Simulation summary

Task: estimate the DFT (PBE) result for orthorhombic YOCl [Cmme, no. 67] (on the lattice of NdOCl).
Answer: mean distance to the nearest neighbour 2.579 Å and mean distance from the Y site to its 4 nearest neighbours 2.281 Å

Task: estimate the DFT (PBEsol) result for orthorhombic WTiO4 [Cmmm, no. 65] (+4.5% shear strain between [010] and [100]).
Answer: mean distance to the nearest neighbour 1.970 Å, shortest distance from W to its first shell of neighbours 1.954 Å and longest distance from W to its first shell of neighbours 2.014 Å